Computed values

Compound & Case & Functional & Remark & Energy of the vertical 0 → +1 charge transition level measured from the valence band edge of amorphous HfO$_{2}$ [eV] & Structural relaxation energy after vertical charging, q = 0 to q = +1 [eV] & Mass-weighted distortion ΔQ (+1/0) [amu^½ Å] \\
\hline
interstitial H near the interface of amorphous HfO2 on amorphous Al2O3 & 1.0 Å into the amorphous Al2O3 from interface 1, bonded to 1 O at charge +1, bonded to 1 Al + 1 Hf at charge -1 & HSE06 hybrid DFT & one site in one model; a metastable level; the H stays a proton, with its electrons on the stack's own atoms; this method missed its lab check; includes rebonding & 3.27 & 1.71 & 11.0 \\